First-principles data

α-cristobalite SiO2(101) with 4.9 single silanols per nm², band of the Si-O stretch of OH bonded to Si (3 modes per cell) at the reacting site after the step O-HfCl3* + N2H4 → O-HfCl2(NHNH2)* + HCl (earlier: HfCl4 binds at O-H and loses Cl as HCl), 1.6 nm² cell
functional: PBEsol
remark: another conformer than in r2SCAN+rVV10; the product may have lower forms
mean length of the bonds involved in the stretch: 1.626 Å

amorphous InGaZnO4 slab bearing 6.9 OH per square nanometer of surface, band of the In-O stretch of OH bonded to Ga and In (mixed with the Ga-O stretch of OH bonded to Ga and In; one mode per cell) at the reacting site after the step O-H* + AlMe3 → O-AlMe2* + CH4, supercell cross-section 1.2 nm²
functional: rev-vdW-DF2
remark: one small patch, and a learned potential made the glass; the product may have lower forms
mean length of the bonds involved in the stretch: 2.114 Å

β-Si3N4(0001) with 6.0 NH2 and 6.0 NH per nm², band of the symmetric N-H stretch of weakly hydrogen-bonded NH2 bonded to Si (one mode per cell) at the reacting site after the step N-H* + N-HfCl3* → (N)2HfCl2* + HCl (earlier: HfCl4 binds at N-H and loses Cl as HCl), 1.5 nm² cell
functional: r²SCAN+rVV10
remark: the product may have lower forms
mean length of the bonds involved in the stretch: 1.008 Å
k_∥ (Cartesian, interatomic, along the bond): 42.7 eV/Å²
H-bond distance from H to the acceptor Cl or N: 2.40 Å

OH-terminated Si(111) (one OH per surface Si atom), band of the Hf-O stretch of O bonded to Hf and Si (mixed with the motion of the slab's own bonds; one mode per cell) at the reacting site after the step O-H* + HfCl4 → O-HfCl3* + HCl, supercell cross-section 1.2 nm²
functional: rev-vdW-DF2
remark: an idealized termination; the product may have lower forms
mean length of the bonds involved in the stretch: 1.965 Å

hydroxylated α-Al2O3(0001) with a bridging OH density of 15.3 nm⁻², band of the Al-O stretch of OH bonded to two Al (mixed with the rock of CH3 bonded to Si; antisymmetric Si-C stretch of CH3 bonded to Si; one mode per cell) at the reacting site before the step O-SiMe3* + ZnEt2 → O-ZnEt* + SiMe3Et (earlier: SiMe3(NMe2) binds at O-H and loses NMe2 as HNMe2), supercell cross-section 1.4 nm²
functional: rev-vdW-DF2
mean length of the bonds involved in the stretch: 1.824 Å